First-principles data

- 1T-niobium ditelluride, at 1 gigapascals: r²SCAN+D3(BJ) relative volume variation -2.766 %